DFT results

[HSE06] trigonal Pd2LaBaP2 (space group #164): wavenumber of the lowest-lying optical phonon at the Brillouin zone centre (negative if imaginary) = 68.23 cm⁻¹
[r2SCAN] Be2SeTe (space group I-42d), +0.75% biaxial strain in the (100) plane: wavenumber of the lowest-lying optical phonon at the Brillouin zone centre (negative if imaginary) = 116.5 cm⁻¹, mean clamped-ion dielectric constant = 6.306, mean long-wavelength refractive index = 2.511
[r2SCAN] trigonal Ga3NAs2 (space group #156): wavenumber of the lowest-lying optical phonon at the Brillouin zone centre (negative if imaginary) = 58.00 cm⁻¹
[r2SCAN] Si2SSe3 (space group C2): wavenumber of the lowest-lying optical phonon at the Brillouin zone centre (negative if imaginary) = 71.91 cm⁻¹, Tr(κ_L)/3 at 300 K = 7.123 W m-1 K-1, isotopically pure lattice thermal conductivity κ_pure at 300 K, averaged over x, y and z = 7.434 W m-1 K-1
[PBEsol] tetragonal CuK4CsO2S (space group #123), at the lattice parameters of RbK4CuO2S: wavenumber of the lowest-lying optical phonon at the Brillouin zone centre (negative if imaginary) = 46.03 cm⁻¹
[r2SCAN] trigonal ordered Ge0.75Sn0.25 (space group #164) (remark: metallic, and in good metals electrons carry most of the heat; the lattice part leaves out scattering by electrons, so may be too high): wavenumber of the lowest-lying optical phonon at the Brillouin zone centre (negative if imaginary) = 40.27 cm⁻¹, Tr(κ_L)/3 at 300 K = 23.26 W m-1 K-1, phonon thermal conductivity κ_ph in the plane normal to c at 300 K = 26.05 W m-1 K-1, c-axis κ_lat at 300 K = 17.70 W m-1 K-1, isotopically pure lattice thermal conductivity κ_pure at 300 K, averaged over x, y and z = 25.49 W m-1 K-1
[PBEsol] orthorhombic PtCoB2 (space group #38): wavenumber of the lowest-lying optical phonon at the Brillouin zone centre (negative if imaginary) = 174.7 cm⁻¹
[SevenNet-0 (machine-learned potential)] CrB3 (space group R-3m), on the lattice of ReB3 (remark: doubtful: it relaxed to a cell whose proportions differ from the given one's by over 8%): wavenumber of the lowest-lying optical phonon at the Brillouin zone centre (negative if imaginary) = 152.1 cm⁻¹
[PBEsol] Mg2AlSi (space group Amm2): wavenumber of the lowest-lying optical phonon at the Brillouin zone centre (negative if imaginary) = 142.2 cm⁻¹
[PET-OMat-S (machine-learned potential)] SrInSn (space group P63mc), on the lattice of SrHgSn: wavenumber of the lowest-lying optical phonon at the Brillouin zone centre (negative if imaginary) = 37.83 cm⁻¹
[PBEsol] tetragonal ScNaSe2 (space group #122): wavenumber of the lowest-lying optical phonon at the Brillouin zone centre (negative if imaginary) = 54.93 cm⁻¹, mean clamped-ion dielectric constant = 5.014, mean long-wavelength refractive index = 2.239, double refraction (n_e − n_o) = -0.089
[r2SCAN] rhombohedral ordered AlAs0.4Sb0.6 (space group #160): wavenumber of the lowest-lying optical phonon at the Brillouin zone centre (negative if imaginary) = 42.15 cm⁻¹
[PBEsol] monoclinic BiNb3TaN3 (space group #8): wavenumber of the lowest-lying optical phonon at the Brillouin zone centre (negative if imaginary) = 59.90 cm⁻¹
[Stillinger-Weber (force field)] triclinic Zn2Cd4Se2Te3S (space group #1), (100)-plane biaxial strain: +2%: wavenumber of the lowest-lying optical phonon at the Brillouin zone centre (negative if imaginary) = 64.24 cm⁻¹
[PBEsol] tetragonal AlCuMo2 (space group #123), at the lattice parameters of Ti2CuAl: wavenumber of the lowest-lying optical phonon at the Brillouin zone centre (negative if imaginary) = 126.5 cm⁻¹
[PET-OMat-S (machine-learned potential)] rhombohedral PbGe4SSe4 (space group #160): wavenumber of the lowest-lying optical phonon at the Brillouin zone centre (negative if imaginary) = 30.80 cm⁻¹